Calculated properties

Q: What does transition-state theory on r2SCAN+rVV10 give for the reaction [C4H10O3Si]H* + HfCp(NMe2)3 → [C4H10O3Si]Hf(C5H5)(NMe2)2* + HNMe2 (HfCp(NMe2)3 = (cyclopentadienyl)tris(dimethylamido)hafnium) at a full inhibitor layer of butyltrihydroxysilane (bound by Si(nBu)(OH)3 → SiC4H11O3* + ½ H2; 5.4 per nm²), less one molecule per cell, on clean (110) facet of W (cell footprint 1.48 nm², gas pressure set to 10 Pa) (remark: not checked against measurements; a product has no bond to the surface, and might desorb; an unconfirmed saddle; the reference layer relaxed to a lower form; the separated products may be too high; with estimated vibrations)?
A: The log10 of the net rate per site in s⁻¹, ignoring competing reactions (150 °C) is -17.9, the log10 of the net rate per site in s⁻¹, ignoring competing reactions (250 °C) is -15.8 and the log10 of the net rate per site in s⁻¹, ignoring competing reactions (350 °C) is -14.4.

Q: What does transition-state theory on ωB97M-V//r2SCAN+rVV10 give for the reaction O-[C3H9Si]* + Cu(hfac)2 → O-Cu(hfac)* + [C3H9Si]hfac (Cu(hfac)2 = bis(hexafluoroacetylacetonato)copper) at a full inhibitor layer of (dimethylamino)trimethylsilane (bound by SiMe3(NMe2) + H* → SiC3H9* + C2H7N; 2.8 per nm²), less one molecule per cell, on a-SiO2 slab with 4.1 surface OH per nm² (cell footprint 1.45 nm², gas pressure set to 10 Pa) (remark: not checked against measurements; from a constrained structure, not a true saddle; one patch of a glass that a learned potential made; the slab has a lower form; with estimated vibrations)?
A: The log10 of the net rate per site in s⁻¹, ignoring competing reactions (150 °C) is -14.0, the log10 of the net rate per site in s⁻¹, ignoring competing reactions (250 °C) is -11.8 and the log10 of the net rate per site in s⁻¹, ignoring competing reactions (350 °C) is -10.3.

Q: What does transition-state theory on r2SCAN+rVV10 give for the reaction HfCp(NMe2)3 → C11H22HfN3* + H* (by C-H scission, on the surface's metal atoms; HfCp(NMe2)3 = (cyclopentadienyl)tris(dimethylamido)hafnium) on bare cubic-phase TaN(100) with a distortion (cell footprint 1.54 nm², gas pressure set to 10 Pa) (remark: this method missed its lab check on sticking probabilities; a structure isn't fully relaxed; includes a rearrangement of the surface; the ideal slab's distortion is peculiar to this cell; with estimated vibrations)?
A: The log10 of the net rate per site in s⁻¹, ignoring competing reactions (150 °C) is 0.8, the log10 of the net rate per site in s⁻¹, ignoring competing reactions (250 °C) is 3.1, the log10 of the net rate per site in s⁻¹, ignoring competing reactions (350 °C) is 4.0 and the log10 of the net rate per site in s⁻¹, ignoring competing reactions (450 °C) is 4.0.

Q: What does transition-state theory on r2SCAN+rVV10 give for the reaction Mo(CO)6 → Mo(CO)5* + CO* at a full inhibitor layer of 3-hexyne (bound by hexyne → C6H9* + ½ H2; 2.8 per nm²) on clean (100)-oriented TiN surface (cell footprint 1.78 nm², gas pressure set to 10 Pa) (remark: not checked against measurements; from a constrained structure, not a true saddle; its electronic state is in doubt; the product can fall back, so it assumes a further step that takes 1 s; with estimated vibrations)?
A: The log10 of the net rate per site in s⁻¹, ignoring competing reactions (150 °C) is -17.2, the log10 of the net rate per site in s⁻¹, ignoring competing reactions (250 °C) is -16.9 and the log10 of the net rate per site in s⁻¹, ignoring competing reactions (350 °C) is -16.7.

Task: estimate the transition-state theory on rev-vdW-DF2//r2SCAN+rVV10 result for the reaction Ru(C6H6)(chd·H)* + H2 → RuH(C6H6)(chd·H)* + H* (with that H on an atom that held the fragment) on amorphous TiO2 with adsorbed O-Ru(C6H6)(chd·H)* (OH density 4.1 per nm²) from the addition of Ru(C6H6)(chd) to O-H* with no gas-phase byproduct (cell footprint 1.46 nm², gas pressure set to 10 Pa) (remark: not checked against measurements; a by-product's leaving isn't counted; a lower path may exist; a product has no bond to the surface, and might desorb; one patch of a glass that a learned potential made; other bonds change too; the product can fall back, so it assumes a further step that takes 1 s; with estimated vibrations).
Answer: log10 of the net rate per site in s⁻¹, ignoring competing reactions (150 °C) -9.6, log10 of the net rate per site in s⁻¹, ignoring competing reactions (250 °C) -9.5, log10 of the net rate per site in s⁻¹, ignoring competing reactions (350 °C) -9.4 and log10 of the net rate per site in s⁻¹, ignoring competing reactions (450 °C) -9.4

Task: estimate the transition-state theory on HSE06-D3(BJ)//r2SCAN+rVV10 result for the reaction Mo(cht)(CO)3 → C10H7MoO3* + H* (by C-H scission; Mo(cht)(CO)3 = tricarbonyl(cycloheptatriene)molybdenum) on amorphous WO3 with 4.1 OH per nm² (a model of tungsten's native oxide) (1.46 nm² cell, gas at 10 Pa) (remark: r2SCAN+rVV10 missed its lab check on sticking probabilities; a higher saddle may lie on the way; an unconfirmed saddle; an upper limit; one patch of a glass that a learned potential made; other bonds change too; the product can fall back, so it assumes a further step that takes 1 s; with estimated vibrations).
Answer: log10 of the net rate per site in s⁻¹, ignoring competing reactions (150 °C) -19.3, log10 of the net rate per site in s⁻¹, ignoring competing reactions (250 °C) -18.6, log10 of the net rate per site in s⁻¹, ignoring competing reactions (350 °C) -18.1 and log10 of the net rate per site in s⁻¹, ignoring competing reactions (450 °C) -17.7

Task: estimate the transition-state theory on ωB97M-V//r2SCAN+rVV10 result for the reaction O-H* + HfCl4 → O-HfCl3* + HCl at a full inhibitor layer of CF3C2H4SH (bound by CF3C2H4SH + OH* → C3H4SF3* + H2O; 3.3 per nm²), less one molecule per cell, on amorphous HfO2 with 6.7 OH per nm² (1.19 nm² cell, gas at 10 Pa) (remark: not checked against measurements; one patch of a glass that a learned potential made; with estimated vibrations).
Answer: log10 of the net rate per site in s⁻¹, ignoring competing reactions (150 °C) 1.8, log10 of the net rate per site in s⁻¹, ignoring competing reactions (250 °C) 3.7 and log10 of the net rate per site in s⁻¹, ignoring competing reactions (350 °C) 4.0

Q: What does transition-state theory on r2SCAN+rVV10 give for the reaction RuO4 → RuO3* + O* at a full inhibitor layer of butyl(dimethylamino)dimethylsilane (bound by SiMe2(nBu)(NMe2) → SiC8H20N* + ½ H2; 1.3 per nm²), less one molecule per cell, on bare Cu(111) (1.48 nm² cell, gas at 10 Pa) (remark: not checked against measurements; the product can fall back, so it assumes a further step that takes 1 s; with estimated vibrations)?
A: The log10 of the net rate per site in s⁻¹, ignoring competing reactions (150 °C) is -3.3, the log10 of the net rate per site in s⁻¹, ignoring competing reactions (250 °C) is -2.6 and the log10 of the net rate per site in s⁻¹, ignoring competing reactions (350 °C) is -2.0.

Task: estimate the transition-state theory on r2SCAN+rVV10 result for the reaction Hf(NMe2)4 → C8H23HfN4* + H* (by C-H scission; Hf(NMe2)4 = tetrakis(dimethylamido)hafnium) at a full inhibitor layer of aniline (bound by aniline → C6H6N* + ½ H2; 3.3 per nm²) on clean (10-10) facet of Ru (cell footprint 0.92 nm², gas pressure set to 10 Pa) (remark: not checked against measurements; an unconfirmed saddle; assumes that the H is carried off; crowded by its periodic images; r2SCAN+rVV10's magnetism here may be an artefact; the inhibitors move aside, over an unknown barrier; with estimated vibrations).
Answer: log10 of the net rate per site in s⁻¹, ignoring competing reactions (150 °C) -15.9, log10 of the net rate per site in s⁻¹, ignoring competing reactions (250 °C) -14.2 and log10 of the net rate per site in s⁻¹, ignoring competing reactions (350 °C) -13.0

Task: estimate the transition-state theory on optB88-vdW//r2SCAN+rVV10 result for the reaction [C6H5N]H* + InMe3 → [C6H5N]InMe2* + CH4 (InMe3 = trimethylindium) at a full inhibitor layer of aniline (bound by aniline + OH* → C6H6N* + H2O; 4.5 per nm²), less one molecule per cell, on a-Al2O3 slab with 7.2 surface OH per nm² (cell footprint 1.11 nm², gas pressure set to 10 Pa) (remark: not checked against measurements; one patch of a glass that a learned potential made; the slab has a lower form; with estimated vibrations).
Answer: log10 of the net rate per site in s⁻¹, ignoring competing reactions (150 °C) -5.1, log10 of the net rate per site in s⁻¹, ignoring competing reactions (250 °C) -4.5 and log10 of the net rate per site in s⁻¹, ignoring competing reactions (350 °C) -4.1

Q: What does transition-state theory on r2SCAN+rVV10 give for the reaction O-H* + Ru(EtCp)2 → O-Ru(EtCp)* + EtCpH (Ru(EtCp)2 = bis(ethylcyclopentadienyl)ruthenium) at a full inhibitor layer of acetylacetone (enol) (bound by Hacac + OH* → C5H7O2* + H2O; 2.5 per nm²) on disordered RuO2 layer on Ru(0001), with 3.8 OH per nm² (a model of ruthenium's native oxide) (1.57 nm² cell, gas at 10 Pa) (remark: not checked against measurements; one patch of a glass that a learned potential made; with estimated vibrations)?
A: The log10 of the net rate per site in s⁻¹, ignoring competing reactions (150 °C) is -30.7, the log10 of the net rate per site in s⁻¹, ignoring competing reactions (250 °C) is -24.5 and the log10 of the net rate per site in s⁻¹, ignoring competing reactions (350 °C) is -20.8.

Task: estimate the transition-state theory on rev-vdW-DF2//r2SCAN+rVV10 result for the reaction Ru(tmm)(CO)3 → Ru(tmm)(CO)3* (between the inhibitors; Ru(tmm)(CO)3 = tricarbonyl(trimethylenemethane)ruthenium) at a full inhibitor layer of bis(dimethylamino)dimethylsilane (bound by SiMe2(NMe2)2 → SiC6H17N2* + ½ H2; 2.0 per nm²) on clean (110) facet of Mo (cell footprint 1.54 nm², gas pressure set to 10 Pa) (remark: not checked against measurements; from a constrained structure, not a true saddle; the inhibitors move aside, over an unknown barrier; the top may be a constrained point on the way into the layer; with estimated vibrations).
Answer: log10 of the net rate per site in s⁻¹, ignoring competing reactions (150 °C) -0.3, log10 of the net rate per site in s⁻¹, ignoring competing reactions (250 °C) -0.7 and log10 of the net rate per site in s⁻¹, ignoring competing reactions (350 °C) -0.9

Task: estimate the transition-state theory on optB88-vdW//r2SCAN+rVV10 result for the reaction O-[C3H9Si]* + Hf(NMe2)4 → O-Hf(NMe2)3* + [C3H9Si]NMe2 (Hf(NMe2)4 = tetrakis(dimethylamido)hafnium) at a full inhibitor layer of (dimethylamino)trimethylsilane (bound by SiMe3(NMe2) + H* → SiC3H9* + C2H7N; 2.8 per nm²) on hydroxylated wurtzite ZnO(0001) (5.6 bridging OH/nm²) (cell footprint 1.44 nm², gas pressure set to 10 Pa) (remark: not checked against measurements; a higher saddle may lie on the way; from a constrained structure, not a true saddle; the polar slab has an unscreened field; the separated products may be too high; with estimated vibrations).
Answer: log10 of the net rate per site in s⁻¹, ignoring competing reactions (150 °C) -37.6, log10 of the net rate per site in s⁻¹, ignoring competing reactions (250 °C) -31.9 and log10 of the net rate per site in s⁻¹, ignoring competing reactions (350 °C) -27.9

Q: What does transition-state theory on optB88-vdW//r2SCAN+rVV10 give for the reaction Ru(EtCp)* + H2 → RuH* + EtCpH on amorphous MoO3 with 4.1 OH per nm² (a model of molybdenum's native oxide), carrying the product of O-H* + Ru(EtCp)(NC4H4) → O-Ru(EtCp)* + pyrrole (1.46 nm² cell, gas at 10 Pa) (remark: not checked against measurements; from a constrained structure, not a true saddle; its electronic state is in doubt; one patch of a glass that a learned potential made; the precursor's own reaction is doubtful; with estimated vibrations)?
A: The log10 of the net rate per site in s⁻¹, ignoring competing reactions (150 °C) is -21.9, the log10 of the net rate per site in s⁻¹, ignoring competing reactions (250 °C) is -16.1, the log10 of the net rate per site in s⁻¹, ignoring competing reactions (350 °C) is -12.3 and the log10 of the net rate per site in s⁻¹, ignoring competing reactions (450 °C) is -9.5.

Q: What does transition-state theory on rev-vdW-DF2//r2SCAN+rVV10 give for the reaction N-H* + Ru(C6H6)(chd) → N-Ru(C6H6)(chd·H)* (Ru(C6H6)(chd) = (benzene)(1,3-cyclohexadiene)ruthenium) on β-Si3N4(0001) with 6.0 OH and 6.0 NH per nm² (1.50 nm² cell, gas at 10 Pa) (remark: this method missed its lab check on sticking probabilities; a higher saddle may lie on the way; a lower path may exist; a spin crossing wasn't calculated; other bonds change too; the path runs on past a lower product; the product can fall back, so it assumes a further step that takes 1 s; the saddle may be that of another motion; the slab has a lower form; with estimated vibrations)?
A: The log10 of the net rate per site in s⁻¹, ignoring competing reactions (150 °C) is -48.3, the log10 of the net rate per site in s⁻¹, ignoring competing reactions (250 °C) is -41.9, the log10 of the net rate per site in s⁻¹, ignoring competing reactions (350 °C) is -37.5 and the log10 of the net rate per site in s⁻¹, ignoring competing reactions (450 °C) is -34.3.

Q: What does transition-state theory on r2SCAN+rVV10 give for the reaction O-H* + Ru(cymene)(chd) → O-Ru(chd)(cymene·H)* (Ru(cymene)(chd) = (1,3-cyclohexadiene)(p-cymene)ruthenium) on Co native oxide surface model: wurtzite CoO(0001), 5.7 OH/nm², all bridging (cell footprint 1.40 nm², gas pressure set to 10 Pa) (remark: this method missed its lab check on sticking probabilities; a lower path may exist; the product can fall back, so it assumes a further step that takes 1 s; with estimated vibrations)?
A: The log10 of the net rate per site in s⁻¹, ignoring competing reactions (150 °C) is -12.2, the log10 of the net rate per site in s⁻¹, ignoring competing reactions (250 °C) is -12.9, the log10 of the net rate per site in s⁻¹, ignoring competing reactions (350 °C) is -13.4 and the log10 of the net rate per site in s⁻¹, ignoring competing reactions (450 °C) is -13.8.

Q: What does transition-state theory on rev-vdW-DF2//r2SCAN+rVV10 give for the reaction Hf(NMe2)4 → Hf(NMe2)3* + NMe2* (Hf(NMe2)4 = tetrakis(dimethylamido)hafnium) on bare β-Mo2N(001) (1.44 nm² cell, gas at 10 Pa) (remark: this method missed its lab check on sticking probabilities; its electronic state is in doubt; r2SCAN+rVV10's magnetism here may be an artefact; the product can fall back, so it assumes a further step that takes 1 s; the saddle may be that of another motion; the slab has a lower form; with estimated vibrations)?
A: The log10 of the net rate per site in s⁻¹, ignoring competing reactions (150 °C) is -4.4, the log10 of the net rate per site in s⁻¹, ignoring competing reactions (250 °C) is -3.6, the log10 of the net rate per site in s⁻¹, ignoring competing reactions (350 °C) is -3.1 and the log10 of the net rate per site in s⁻¹, ignoring competing reactions (450 °C) is -2.7.